According to PBE0, BaSrPd2Te2 (Pc) (remark: doubtful: it includes the strain energy of another functional's geometry) has an energy of mixing from BaPdTe and SrPdTe in the I41md structure of 5.617 meV/atom.